According to r2SCAN, scheelite-type HfSiO4 [I41/a] (+1.2% biaxial strain in the (110) plane) has a length of lattice vector c of 10.59 Å, a mass density of 7.591 g/cm^3, an average nearest-neighbour interatomic distance of 1.731 Å, a minimum first-shell distance around Si of 1.650 Å, a maximum distance from Si to its first-shell neighbors of 1.658 Å and an out-of-plane strain normal to (110) of -0.811 %. In experiments on unstrained HfSiO4 (scheelite type, I41/a), a = 4.719, c = 10.433 Å and the density is 7.76 g/cm³.
According to PET-OMat-S (machine-learned potential), TiW2Ir [P42/mmc] has a formation energy per atom of -0.28 eV/atom.
According to r2SCAN, Hg2ZnSeTe2 [Imm2] (remark: without LO-TO splitting) has a highest optical phonon frequency at Γ of 177 cm⁻¹.
At the PBEsol level, ZrRuFeSi [F-43m] shows a Hill-averaged Poisson ratio of 0.303, a longitudinal acoustic velocity (polycrystalline average) of 6.598 km s⁻¹, an isotropic aggregate V_S of 3.506 km s⁻¹ and a Debye temperature from elastic constants of 488.1 K.